Computed values

tetragonal GaAlMg6 in P4/mmm, no. 123 by PET-OMat-S (machine-learned potential) -> volume 20.8 Å³/atom
Pb2MgSSe2 in Imm2 by PBEsol -> lowest ω_opt(Γ) (< 0 if imaginary) 40.85 1/cm
tetragonal Hg3S2Te in I-4m2, no. 119 by r2SCAN (remark: doubtful: two programs disagree under PBEsol) -> formation energy per atom -0.17 eV/atom
tetragonal BeCd4S5 in I-4m2, no. 119 by HSE06 (remark: without LO-TO splitting) -> highest Γ-point phonon frequency 513 1/cm
rhombohedral AuKH2 in R-3m, no. 166 by PET-MAD-S 1.6 (machine-learned potential) (remark: doubtful: it relaxed to a cell whose proportions differ from the given one's by over 8%) -> lowest ω_opt(Γ) (< 0 if imaginary) 90.43 1/cm
monoclinic ThLi2K2S4 in C2/m, no. 12 by r2SCAN (remark: without LO-TO splitting) -> highest Γ-point phonon frequency 406 1/cm
rhombohedral Mg2HgBeS4 in R3m, no. 160 by r²SCAN+rVV10+SOC -> harmonic average of the effective mass of holes over crystal directions 0.913 mₑ
monoclinic TaLuS4 in C2/c, no. 15, [001] axis strained uniaxially by +0.5% by HSE06 (remark: without LO-TO splitting) -> highest Γ-point phonon frequency 444 1/cm
wurtzite magnesium telluride by LDA -> lowest ω_opt(Γ) (< 0 if imaginary) 36.41 1/cm, mean electronic dielectric constant ε_∞ 5.614, n_avg (long-wavelength limit, mean over directions) 2.369, birefringence (n_e − n_o) 0.026
tetragonal RhMnCaP2 in I-4m2, no. 119, [100] axis strained uniaxially by -0.5% by PBEsol -> volume 14.9 Å³/atom
orthorhombic TiHfAl4O10 in Amm2, no. 38 by HSE06 -> S-wave velocity of the polycrystalline material 4.354 km s⁻¹, elastic-constant Debye temperature T_D 659.1 K
orthorhombic Pb4CdS2Se3 in Imm2, no. 44 by PBEsol (remark: doubtful) -> harmonic average of the effective mass of holes over crystal directions 0.667 mₑ